Calculations on a (10-10) slab of Ti3Ir2In3 [P-62m] (film thickness 19.0 Å) with r2SCAN+SOC (remark: doubtful: it includes the strain energy of another functional's geometry) yield a surface energy of 1.89 J/m².
With vdW-DF3-opt2, we obtain for a neutral vacant Zr site (Va(Zr)) (12-fold site) in Zr4N [Pm-3m] (supercell of 40 atoms, under nitrogen-rich conditions) (remark: doubtful) a defect formation energy of 1.28 eV.
With OFR2, we obtain for orthorhombic perovskite zinc metagermanate a calculated widest gap near the Fermi level of 2.128 eV and a calculated gap between filled and empty levels of 2.128 eV.
With r2SCAN+rVV10, we obtain for neutral Ca on the Fe site (Ca(Fe)) in Ba3CaFe2O9 [P-3m1] (cell size N_atoms = 30) (remark: doubtful: the moment doesn't fit the electron count, so bands are partly filled on this k-mesh) a net spin moment of the cell of 2.25 μB and a largest spin moment on one atom of 2.362 μB.